{"formula": "alpha-Al2O3", "sg": "R-3c", "case": "Zn on Al's site, charge 0, spin 1/2, about C1 symmetry, nucleus: O with 3 Al at 1.83 to 1.92 Å and 1 Zn at 1.94 Å, 2.71 Å from the atom with the most spin", "xc": "DD-PBE0 on HSE06 geometries", "isotropic part of the ¹⁷O hyperfine tensor [MHz]": -10.5, "¹⁷O anisotropic HFCC A_aniso (A∥ = A_iso + 2A_aniso) [MHz]": -11.4, "eQV_zz/h at the ¹⁷O nucleus [MHz]": 2.72, "∫(ρ↑ − ρ↓) dV over the atom's Voronoi cell [electrons]": 0.063}
{"formula": "reaction of MoCl* with H* forming Mo* and HCl* on Mo(111)", "xc": "rev-vdW-DF2", "remark": "this method missed its lab check; freeing the products takes more than this barrier; the saddle is mainly another motion than the bond's breaking; a reactant or product has no intact minimum", "transition-state energy relative to the separately adsorbed reactants [eV]": 2.54}
{"formula": "dissociation of RhH(PF₃)⁻ into Rh(PF₃) and H⁻ in the gas phase", "xc": "ωB97M-V//ωB97X-D3(BJ)", "remark": "not checked against measurements", "dissociation energy at 0 K [eV]": 3.35}
{"formula": "amorphous SiO2 with 4.1 OH per nm²", "case": "MoO2Cl2 adsorbed on a full inhibitor layer of ethanol (bound by EtOH + OH* → C2H5O* + H2O; 3.4 per nm²), 1.45 nm² cell, gas at 10 Pa", "xc": "transition-state theory on ωB97M-V//r2SCAN+rVV10", "remark": "not checked against measurements; one patch of a glass that a learned potential made; the slab has a lower form; with estimated vibrations", "log10 of the equilibrium fractional coverage of the molecular (non-dissociated) precursor state at 400 °C, ignoring its reactions": -8.7}
{"formula": "gaseous CoBr2", "case": "name: cobalt dibromide", "xc": "binary-encounter-Bethe (BEB) theory on Hartree-Fock orbitals with an ωB97M-V threshold", "remark": "not checked against measurements; Hartree-Fock's electronic state may differ from DFT's", "electron-impact total ionization cross section (TICS) at 100 eV [Å²]": 10.1, "electron-impact total ionization cross section (TICS) at 200 eV [Å²]": 7.89, "electron-impact total ionization cross section (TICS) at 500 eV [Å²]": 4.69, "electron-impact total ionization cross section (TICS) at 1000 eV [Å²]": 2.88}
{"formula": "gas-phase reaction CH3CH2OH + SiCl(OSiH3)3 → HCl + Si(OSiH3)3(OCH2CH3)", "case": "second reactant: a molecular model of a chloride; surface modeled: silica", "xc": "ωB97M-V//ωB97X-D3(BJ)", "quantum tunnelling correction factor at 100 °C from the Eckart model for the highest transition state": 1, "quantum tunnelling correction factor at 200 °C from the Eckart model for the highest transition state": 1, "quantum tunnelling correction factor at 300 °C from the Eckart model for the highest transition state": 1, "quantum tunnelling correction factor at 400 °C from the Eckart model for the highest transition state": 1}
{"formula": "Mg2Cu3Si", "sg": "P63/mmc", "case": "(11-20) top surface, current in that plane and perpendicular to [0001], single crystal with fully diffuse surfaces", "xc": "r2SCAN + a Boltzmann size-effect model", "remark": "not checked against measurements; its bulk resistivity comes from a calculation that missed its lab check", "295 K resistivity of a square nanowire, 5 nm × 5 nm cross-section [μΩ cm]": 58.3, "295 K resistivity of a square nanowire, 10 nm × 10 nm cross-section [μΩ cm]": 33.3, "295 K resistivity of a square nanowire, 20 nm × 20 nm cross-section [μΩ cm]": 20.9}
{"formula": "aqueous [MoF5(OH)]⁻", "case": "octahedral, doublet", "xc": "B3LYP-D4/C-PCM with no outer waters", "d_min(Mo–F) [Å]": 1.904, "maximum bond length r_max(Mo–F) [Å]": 1.943, "Mo–O distance to the hydroxido ligand [Å]": 1.805}
{"formula": "chlorine substituting for oxygen in amorphous gallium zinc oxide with Ga:Zn = 2:1", "case": "on a threefold-coordinated O site with Ga (1.82, 1.84 Å) and Zn (1.95 Å) neighbors in the pristine host", "xc": "HSE06 (relaxed in HSE06)", "remark": "a learned potential made the glass; not checked against measurements; one site in one model; includes a lasting rearrangement of the glass", "(+1/-1) defect level below the bottom of the conduction band [eV]": -0.36}
{"formula": "a-InGaZnO (In:Ga:Zn = 1:1:4)", "case": "O atom (bonded to 3 In and 1 Zn; 3.88 Å from the defect) at interstitial H (charge +1; as a hydroxyl; nearest metals Ga at 2.4 Å, Zn at 2.6 Å, In at 2.6 Å, Ga at 3.1 Å and Ga at 3.5 Å)", "xc": "LAK on r2SCAN geometries", "remark": "such values missed their lab check; a learned potential made the glass", "C_Q (e²qQ/h) of ¹⁷O [MHz]": 2.51}
{"formula": "amorphous HfO2 on amorphous InGaZn4O7", "case": "Zn atom (bonded to 5 O at 1.96 to 2.26 Å; 2.2 Å into the amorphous InGaZn4O7 from the interface) in a stack", "xc": "PBEsol ΔSCF on HSE06 geometries", "remark": "atoms' shifts narrowly missed their lab check; one small model of the interface", "ΔE_B(Zn 2p) referenced to the average line position inside the a-InGaZn₄O₇ layer [eV]": -0.16, "initial-state (IS) term of the Zn 2p core-level shift (CLS) with the mean line inside the amorphous InGaZn₄O₇ taken as zero [eV]": -0.24, "screening contribution to the Zn 2p binding energy shift relative to the average in the amorphous InGaZn₄O₇ interior [eV]": 0.08}
{"formula": "180° polarization domain wall on (11-20) in wurtzite-structure Al₀.₈₇₅Sc₀.₁₂₅N", "case": "armchair inversion domain wall, one random 240-site supercell", "xc": "r2SCAN+rVV10", "remark": "not checked against measurements", "domain wall energy [mJ/m²]": 266, "average activation energy per unit wall area for moving a flat domain wall by one step [mJ/m²]": 269}
{"formula": "Ti5Si3", "sg": "P63/mcm", "case": "Si on Ti's site paired with one Ti vacancy", "xc": "r2SCAN", "remark": "this method missed its lab check on diffusion in compounds; a lower path may exist; uses lower magnetic states in which it wasn't relaxed", "migration barrier perpendicular to the c axis [eV]": 2.86, "basal-plane diffusion activation energy Q, E_f + E_m, stoichiometric composition at 300 °C [eV]": 8.99, "basal-plane migration barrier relative to the lowest metastable state on the path [eV]": 2.75, "migration energy E_m (∥ c) [eV]": 1.84, "E_a of diffusion along [001], formation energy included, stoichiometric material at 300 °C [eV]": 7.96}
{"formula": "aqueous Ga-P scission with HF as the etching species (Ga(OH)₂(H₂O)-PH₂ cluster for GaP)", "case": "1 further explicit water, etchant at 1 mol/L, a path on which the metal first binds the new group", "xc": "ωB97M-V/C-PCM//B3LYP-D4", "remark": "this method missed its lab check; the metal has fewer neighbors than in many solids, so may react far more easily than its film; the metal may hold too few waters; ωB97M-V's barriers on metals are below measured ones", "ΔG‡(25 °C, largest rise from reactants or any earlier minimum) [kJ mol⁻¹]": 72.5, "log10(k_Eyring/s⁻¹) per bond at 25 °C with 1 mol/L etchant": 0.1}
{"formula": "the reaction cyclo[CH2CH2CH2CH2CH2]* → cyclo[CH2CH2CH2CH2CH]* + H* on N-terminated ε-TaN(10-11)", "xc": "r2SCAN+rVV10//rev-vdW-DF2", "remark": "the same calculation in rev-vdW-DF2 missed its lab check", "reaction barrier measured from the adsorbed reactant [eV]": 0.30, "E_a,app (from the gas-phase reactant) [eV]": -0.62}
{"formula": "an As dangling bond (backed by two Ga and one In) near the interface of Al2O3 on In0.5Ga0.5As(110)", "case": "0.6 Å into the In0.5Ga0.5As from interface 1, the upper (110) face of In0.5Ga0.5As against Al2O3", "xc": "HISS", "remark": "one site in one model; the defect moves or rebonds away from this site; a charge may be bound only by the small cell; the same calculation in HSE06 failed its lab check on Si and SiC", "(0/-1) charge transition level above the VBM of In₀.₅Ga₀.₅As [eV]": 0.11}